* Ge₅Si [Imm2], (001) biaxial strain, ε = -0.75%: mBJ (remark: doubtful) conduction-band effective mass 0.15 mₑ